r2SCAN+rVV10 run on Ca3PbSe4 (space group Pm-3m), (100) surface plane finished: γ_surf = 0.51 J/m^2
PBEsol run on Ru3Ge7 (space group Im-3m), (321) surface plane finished: γ_surf = 1.49 J/m^2
r2SCAN+rVV10 run on cristobalite-like GeSe2 (space group I-42d), (101) surface finished: γ_surf = 0.55 J/m^2
r2SCAN+rVV10 run on Cd(OH)Br (cadmium hydroxybromide) (space group P63mc), (10-11) surface plane finished: γ_surf = 0.45 J/m^2
r2SCAN run on TaMo2Be2 (space group P4/mbm), (100) surface plane finished: γ_surf = 3.47 J/m^2
r2SCAN+rVV10 run on Tl3BSe2S (space group P21/m), (011) surface finished: γ_surf = 0.24 J/m^2
r2SCAN run on tetragonal tungsten bronze Sr3Nb5O15, (001) surface plane finished: γ_surf = 1.13 J/m^2
r2SCAN+rVV10 run on Cd4SeS3 (space group P-43m), (331) surface finished: γ_surf = 0.68 J/m^2